Simulation summary

When the (1 0 1) SrS₂ surface (space group I4/mcm, #140) is calculated with r2SCAN+rVV10, the surface energy is 0.8 J/m².
When Si: silicon with 2 Pd and 1 H added, in charge state −1, structure 55b03f is calculated with our DFT code (PBEsol), the energy from the start is 0.40 eV.
We ran DFT (r2SCAN) on LaSi₂P₂N₇ (space group Pmn2₁, #31) and found that its shear modulus is 82 GPa and its Young's modulus is 193 GPa.
We ran HSE06 defect energies in mass action on 4H-SiC, doped with 10^18.6 cm⁻³ Al, grown at 1600 °C with anion share 1 and found that its log10 of the holes per cm³ is 17.49, its log10 of the compensating charge per cm³ is 13.32 and its supersaturation is -0.610 eV.
When the (103) surface of NdRh2Ge2 (space group I4/mmm) is calculated with learned potential, on a structure that it relaxed and DFT didn't, the adsorption energy of C by a learned potential, which relaxed the structure is 3.04 eV, the adsorption energy of CH3 by a learned potential, which relaxed the structure is 0.54 eV and the adsorption energy of C less that of CH3 by a learned potential, which relaxed the structure is 2.50 eV.
When 4H-SiC grown at T = 1525 °C with anion share 1 and doped with Al to 10^18 cm^-3 is calculated with our DFT code (r2SCAN) (remark: in holes, at the solubility limit), the log10 of the doping limit per cm³ is 19.35.
When Ni₂In₂Ga (space group P3̄m1, #164) is calculated with DFT (r2SCAN), the bulk modulus is 119 GPa.
When Ge₂ON₂ (space group Cmc2₁, #36) is calculated with hybrid DFT (HSE06), the computed band gap is 4.5 eV.
We ran DFT-PBE on Nb₂CN (space group R3̄m, #166) and found that its formation energy is -0.8 eV per atom.
We ran DFT (r2SCAN) on the (100) surface of Ca6Sn2ON (space group Fm-3m) and found that its surface energy is 0.9 J/m².
When EuGaSiH (space group P3m1, #156) is calculated with DFT (r2SCAN), the volume is 17 Å³ per atom.
When the (1 0 0) AlTaO₄ surface (space group Cmmm, #65) is calculated with r2SCAN+rVV10, the ionization energy is 7.5 eV.
We ran DFT (r2SCAN) on CeZrSi2 (space group P21/m) and found that its volume is 21 Å³ per atom.
When ordered SnTe₀.₂₅Se₀.₇₅ (space group Pm, #6) is calculated with vdW-DF-cx, the magnetic moment is 0.0 μB per atom.
When AcRh₃B₂ (space group P6/mmm, #191) is calculated with DFT (r2SCAN), the volume is 14 Å³ per atom.
We ran PBE bands corrected to HSE06 with PBE electron-phonon scattering, in energy-diffusion and device equations on a 20-µm-thick diamond-cubic carbon drift layer doped at 4×10¹⁵ cm⁻³ and found that its breakdown voltage is 2760 V.
When Ta₃VB₈ (space group P6/mmm, #191) is calculated with DFT (r2SCAN), the magnetic moment is 0.1 μB per atom.
When TaOBr₂ (space group C2/m, #12) is calculated with HSE06+D3, the computed band gap is 1.8 eV.
When MoS₂ doped to 10^20.7 cm⁻³ with niobium, grown at 925 °C in 10^−3.5 bar of hydrogen with the anion chemical potential a fraction 0.7 of the way from the anion-poor to the anion-rich limit, and subsequently annealed at 425 °C is calculated with VASP (PBEsol with hybrid band edges) (remark: hydrogen from H2 or its compound with the anion, whichever gives it the lower chemical potential), the log10 of the holes per cm³ is 20.70, the log10 of the solubility per cm³ is 20.44 and the supersaturation is 0.285 eV.
We ran DD-r2SCANH on ScOF (space group Pbca, #61) and found that its excess of the least direct gap over the band gap by DD-r2SCANH is 0.08 eV.
When As-doped WSe₂ (10^17.5 cm⁻³) grown at 1025 °C with an anion share of 0.12 is calculated with our DFT code (r2SCAN) (remark: in holes, at the solubility limit), the log10 of the doping limit per cm³ is 20.10.
When TlAsO₂ (space group Cc, #9) is calculated with r2SCAN+rVV10, the magnetic moment is 0.0 μB per atom.
When defect chalcopyrite ZnAl₂Te₄ is calculated with an optimally tuned hybrid (PBE-based, with a spin-orbit correction), the computed excess of the least direct gap over the band gap, by the optimally tuned hybrid is 0.03 eV.
We ran our DFT code (r2SCAN) on Ga₂O₃ doped to 10^16.3 cm⁻³ with magnesium, grown at 750 °C in 10^0 bar of hydrogen with the anion chemical potential a fraction 1 of the way from the anion-poor to the anion-rich limit, and subsequently annealed at 750 °C (remark: hydrogen from H2 or its compound with the anion, whichever gives it the lower chemical potential) and found that its acceptor level is 0.385 eV.
We ran RPBE on the (1 0 1) Nd₂Re₃Si₅ surface (space group P4/mnc, #128) and found that its adsorption energy of C by RPBE is 2.25 eV, its adsorption energy of O by RPBE is -1.77 eV and its adsorption energy of C less that of O by RPBE is 4.02 eV.
When the (0001) NiGe₂Te₂Se₂ surface (space group R3̄m, #166) is calculated with DFT (r2SCAN), the work function is 4.9 eV.
We ran r2SCAN+D4 on Sc₂HfO₄I₂ (space group P3̄m1, #164) and found that its volume is 17 Å³ per atom.
When Li₂BaSnS₄ (space group I4̄2m, #121) is calculated with r2SCAN+rVV10, the density is 3.51 g/cm³, the energy above competing phases is -35 meV/atom and the cohesive energy is 4.12 eV/atom. When it is measured, the density is 3.52 g/cm³ (tetragonal, calculated from X-ray cell).
We ran DFT (r2SCAN) on CaPr2Pt2 (space group R-3) (remark: 4f moments left out) and found that its magnetic moment is 0.0 μB per atom.
When SmAlO3 (space group Pnma) is calculated with r2SCAN, harmonic, the lowest optical phonon at Γ (negative if imaginary) by r2SCAN is 83 cm⁻¹, the highest phonon at Γ without the LO shift by r2SCAN is 761 cm⁻¹, the lowest phonon among the waves that double the cell (negative if imaginary) by r2SCAN is 72 cm⁻¹, the most imaginary phonon (negative, or 0 if there is none) by r2SCAN is 0 cm⁻¹, the top of the phonon spectrum by r2SCAN is 761 cm⁻¹ and the mean phonon frequency by r2SCAN is 392 cm⁻¹.
We ran DFT (r2SCAN) on K₂SrBr₄ (space group I4̄2d, #122) and found that its volume is 32 Å³ per atom.
When GaInP₂ on Ga₄PAs₃ (ε = +0.9%) with cation-first stacking is calculated with VASP (LAK) (remark: positive if it keeps its carrier in the second material), the valence band offset is 0.317 eV and the conduction band offset is 0.0103 eV.